First-principles data

With r2SCAN, we obtain for the CaIr₂SiAs (100) surface (space group P4/nmm, no. 129) an E_surf of 1.1 J/m2. With r2SCAN, we obtain for the Ta₃₅MoN₁₈ (110) surface (space group Cm, no. 8) an E_surf of 3.0 J/m2.